At the HSE06 level, Lu at the Hf position paired with W at the Hf position in monoclinic hafnium oxide shows a binding energy (positive if they attract) (Lu_Hf(-1) + W_Hf(+2) → Lu_Hf–W_Hf(+1)) of 0.59 eV, a binding energy (positive if they attract) (Lu_Hf(-1) + W_Hf(+1) → Lu_Hf–W_Hf(0)) of 0.33 eV, a binding energy (positive if they attract) (Lu_Hf(-1) + W_Hf(0) → Lu_Hf–W_Hf(-1)) of 0.09 eV and a binding energy (positive if they attract) (Lu_Hf(-1) + W_Hf(-1) → Lu_Hf–W_Hf(-2)) of -0.26 eV.

At the r2SCAN+rVV10 level, the (11-2) surface of ThTe2I2 (C2/m) (ending in TeI over Th, from the bulk band edges) shows an electron affinity of 4.49 eV.